Computed values

TiGeSi in C2/c was studied in phonons alone in r2SCAN, at 300 K, where its electron mean free path λ at room temperature (r2SCAN, with any SOC correction) equals 10.9 nm and its intrinsic (phonon-limited) resistivity ρ$_e$-ph at room temperature (r²SCAN plus SOC correction, if any) equals 13.20 micro-ohm cm.
Zr2CI2 in P-3m1 (spin-orbit: if heavy) was studied in the bands' velocities (r2SCAN, with PBEsol's spin-orbit correction), where its r²SCAN intraband plasma frequency with spin-orbit coupling correction, if any equals 1.69 eV.
rhombohedral ScZr$_2$B$_4$C in R-3m was studied in r2SCAN, where its density equals 5.37 g cm⁻³, its E$_{hull}$ (compound itself excluded from the hull) equals 35 meV per atom, its cohesive energy per atom equals 6.93 eV/atom and its Fermi-level density of states equals 0.19 per eV per atom.
Within HSE06, KAuS in Cmcm is found to have a calculated E$_g$ of 2.99 eV.
Within r2SCAN, orthorhombic NbMo$_2$Al in Cmmm is found to have an average interband ε$_2$ from 800 to 2500 nm of 66.8, a volume-normalized absorption cross-section of a small spherical particle in water, averaged over λ = 700–1350 nm of 3.0 μm² per μm³ and a volume-normalized absorption cross-section of a small spherical particle in water, averaged over λ = 400–700 nm of 10.0 μm² per μm³.
Within the Bethe-Salpeter equation (on r2SCAN's bands), hexagonal CsAuI$_2$ in P6$_3$/mmc is found to have a BSE-calculated electron–hole binding energy of the lowest-lying spin-singlet exciton of 0.589 eV, a ΔE$_{ST}$ of 186.5 meV and an offset above S$_1$ of the lowest singlet exciton that is not optically dark of 589 meV.
Within HSE06 with spin-orbit coupling where it matters, at 300 K, beta-In$_2$Se$_3$ in R-3m is found to have an n-type DOS effective mass m$_d$* at the HSE06 level of 1.75 m_e.
Within r2SCAN, rhombohedral CaSc$_3$O$_4$ (01-18) in R-3m is found to have a vacuum work function of 2.66 eV.